{"formula": "tetragonal PtS", "case": "S-site P, growth conditions most conducive to defect formation", "xc": "r²SCAN with HSE06 band edges", "remark": "further charges may be stable", "formation energy E_f of the defect with charge -1 for a Fermi level at the top of the valence band [eV]": 1.42}
{"formula": "orthorhombic VPO4", "sg": "Cmcm", "case": "(112) face, terminated by O over O, from the bulk band edges", "xc": "r²SCAN+U", "electron affinity [eV]": 5.07}
{"formula": "ZrSe3", "sg": "P21/m", "case": "self-localized hole", "xc": "r²SCAN+rVV10", "remark": "no self-trapped carrier was found", "polaron binding energy [eV]": 0.00}
{"formula": "CoGa3", "sg": "P42/mnm", "case": "dilute Si solute", "xc": "r²SCAN", "remark": "it replaces Ga", "E_sol at the solubility limit [eV]": 0.69, "volume difference relative to the pure host [Å³ per solute atom]": -3.0}